Within DFT (PBEsol), tetragonal Ca1 F8 Mg1 Sr2 [I4/mmm] (remark: doubtful: it includes the strain energy of another functional's geometry) is found to have an energy of mixing ΔE_mix (reference states: SrCaF₄ and SrMgF₄, both in space group P4/mmm) of 3.192 meV per atom.